DFT results

rhombohedral KLaSeTe (R3m, no. 160) by DFT (PBEsol) → K0 30 GPa
cubic PbCaGe2O6 (Fm-3m, no. 225) by MACE-MPA-0 (machine-learned potential) → K0 173 GPa
monoclinic PtPdCo6Cr8 (P2/m, no. 10), with the lattice vectors of Ti8Co6PdPt by DFT (PBEsol) → K0 123 GPa
rhombohedral Cu2Pd3 (R-3m, no. 166) by DFT (PBEsol) → K0 190 GPa
CuGaTi2O6 (R3) by MACE-MPA-0 (machine-learned potential) → K0 175 GPa
orthorhombic TlAg2 (Cmcm, no. 63) by DFT (r2SCAN) → K0 42 GPa
tetragonal GaPdMg (I4mm, no. 107) by PET-OMat-S (machine-learned potential) → K0 84 GPa
tetragonal TiZn2Se4 (I-42m, no. 121) by SevenNet-0 (machine-learned potential) → K0 25 GPa